Computed values

According to DFT (r2SCAN), Zr-site Re (Re(Zr)) in monoclinic ZrO2 (net spin 0 μB at charge -3 and 1 μB at charge -4, in a metastable form at charge -3) (remark: one charge is never the lowest (negative U); a lower electronic state was found; such energies were too low in their lab check) has a vertical optical ionization energy, electron to the conduction band, initial charge state -4 of 1.73 eV.